Calculated properties

| compound | case | functional | remark | result |
|---|---|---|---|---|
| loss of Br⁻ from GaBr3(C2H4) on gas-phase electron attachment to leave neutral GaBr2(C2H4) | - | CCSD(T)//ωB97X-D3(BJ) | not checked against measurements | thermochemical threshold at 0 K 0.25 eV |
| initially clean m-HfO2(001) after O → 2 Cl exchange at 5.7 O/nm² (rearranged structure) | surface area of 1.05 nm² per cell | r2SCAN+rVV10 | a rebuilt layer, which a real surface needn't reach; from a provisional projection | bond-averaged Cl-Hf ICOHP for added Cl atoms with Hf coordination number 2 -3.36 eV; ICOBI_avg (Cl–Hf) for added Cl with 2 Cl–Hf bonds 0.49 |